[hybrid DFT (HSE06)] Hf2SnO5 (P21/c): calculated minimum direct energy gap = 3.39 eV, calculated band gap including spin-orbit coupling = 3.13 eV, volumetric mass density = 8.75 g/cm³, E_compound − E_competing phases = 28 meV atom⁻¹
[DFT (r2SCAN)] Hf3NbC3N (Pm-3m): formation energy per atom = -1.2 eV atom⁻¹
[DFT (r2SCAN)] VNi12CuZn2 (P4/mmm): largest local moment = 0.60 Bohr magnetons, μ0M = 0.29 T, Fermi-level spin polarization magnitude = 69 %
[r2SCAN+rVV10] monoclinic Ta₇S₁₂ (C2/m) (remark: the magnetic order is undecided): largest local moment = 0.44 Bohr magnetons, μ0M = 0.00 T, Fermi-level spin polarization magnitude = 0.00 %, energetic preference for ferromagnetism over the lowest-lying alternative ordering = 0.0 meV per magnetic atom